Computed values

Calculations on Sr3MgGeN4 (Pnna) with r2SCAN meta-GGA yield a net moment of 0.0 μB/atom.
Calculations on Li2Mn2O11Si4 (P-1) with r²SCAN+U (remark: the magnetic order is undecided) yield a net moment of 0.0 μB/atom.
Calculations on LiLaN (P4/nmm) with r2SCAN meta-GGA yield a net moment of 0.0 μB/atom.
With DFT (PBEsol), we obtain for IrNi2V (P4/mmm) a net moment of 0.0 μB/atom.
Calculations on Hf7O16Ru (P1) with r2SCAN meta-GGA yield a net moment of 0.0 μB/atom.
Calculations on In3Ni2 (P-3m1) with r2SCAN meta-GGA yield a net moment of 0.0 μB/atom.
With HSE06 hybrid DFT, we obtain for SSe2Zn3 (Cc) a net moment of 0.0 μB/atom.
With DFT (PBEsol), we obtain for Mg32PbRh31Si32 (Cm) a net moment of 0.0 μB/atom.
Calculations on AgCa2F8La (I4/mmm) with HSE06 hybrid DFT yield a net moment of 0.0 μB/atom.
Calculations on ErO4V (I4_1/a) with r2SCAN meta-GGA (remark: 4f moments left out) yield a net moment of 0.0 μB/atom.
With r²SCAN+U, we obtain for Fe2Mo3O12 (Pbcn) a net moment of 0.0 μB/atom.
With r²SCAN+rVV10, we obtain for GeSSc2 (I4_1/amd) a net moment of 0.0 μB/atom.
Calculations on Rb2ZnSnS4 (I-4) with r2SCAN meta-GGA yield a net moment of 0.0 μB/atom.
With r²SCAN+rVV10, we obtain for CdScSn (I4/mmm) a net moment of 0.0 μB/atom.
With r2SCAN meta-GGA, we obtain for BPd2 (Pnnm) a net moment of 0.0 μB/atom.
With r²SCAN+rVV10, we obtain for Ag2MgGeSe4 (Pc) a net moment of 0.0 μB/atom.